Calculations on a Zn atom (in HOZn; bonded to O, and to 2 O of the surface) of the adsorbed product of the step O-ZnMe* + H2O → O-Zn(OH)* + CH4 (earlier: ZnMe2 binds at O-H and loses Me as CH4) on hydroxylated wurtzite ZnO(0001), with 5.6 bridging OH per nm² (coverage 0.92 per nm²) with r2SCAN+rVV10 (remark: the slab has an unscreened polarization field; the product may have lower forms) yield a bond distance R(Zn–O) of 1.94 Å, a minimum Zn–O bond distance to the substrate of 1.85 Å, a longest Zn–O bond length to the surface of 1.92 Å and a z − z(top heavy atom of the adsorbate-free surface) of 0.7 Å.